Computed values

formula; space group; case; theory; remark; result
CoNiSi2; Pmc21, No. 26; -; r²SCAN+SOC; -; mean atomic volume 11.7 Å³ per atom
LiZnPO4; I-4, No. 82; +0.5% strain applied along the [100] axis; DFT (r2SCAN); -; "unit cell dimension c 7.389 Å; density ρ 3.361 g cm⁻³; mean distance to the closest neighbouring atom 1.666 Å; minimum distance from Li to its nearest neighbors 1.988 Å; maximum first-shell Li–neighbour separation r_max 1.990 Å; mean transverse strain ε_trans -0.166 %"
Mg6Tl2N; Fm-3m, No. 225; -; PET-OMAD-S (machine-learned potential); without LO-TO splitting; highest Γ-point phonon frequency 429 cm^-1
H4PbNCl3; R3, No. 146; +1.12% [1-100]/[0001] shear strain; DFT (r2SCAN); without LO-TO splitting; highest Γ-point phonon frequency 3417 cm^-1
GdAuZn2Ga; I-4m2, No. 119; -; WC; -; computed band-gap energy 0.00 eV
LaScIn4; P6/mmm; -; SevenNet-0 (machine-learned potential); -; "polycrystalline shear modulus in the Voigt-Reuss-Hill approximation 8.66 GPa; VRH Young's modulus 24.54 GPa; elastic modulus C11 70.34 GPa; elastic modulus C12 59.31 GPa; elastic modulus C13 40.42 GPa; elastic modulus C33 49.12 GPa"
WV2S2Se4; Cm; on the lattice of WMo2S2Se4; r²SCAN+D3(BJ); -; "electronic DOS in a window of about ±0.2 eV centered on the Fermi energy 0.185 states/eV per atom; spin polarisation near the Fermi level -14.69 %; maximum local spin moment 1.148 Bohr magnetons"
Rb2NaInF6; I4/m; -; DFT-PBEsol; without LO-TO splitting; highest Γ-point phonon frequency 497 cm^-1
ordered Ti0.5Zr0.5Cu; P4mm, No. 99; constrained to the HfZrCu2 lattice; DFT (r2SCAN); without LO-TO splitting; highest Γ-point phonon frequency 241 cm^-1
CsLuO2; R-3m, No. 166; -; DFT-PBEsol; -; bulk modulus K 92 GPa
Sc2GaN3; P-3m1, No. 164; -1% isotropic strain within the (0001) plane; DFT (r2SCAN); -; "E_strain 3.877 meV/atom; direction-averaged in-plane stress σip (positive for tension) -5.489 GPa"
ordered Ba1.5Sr0.5HfS4; C2, No. 5; -; r²SCAN+SOC; -; E_f -2.15 eV/atom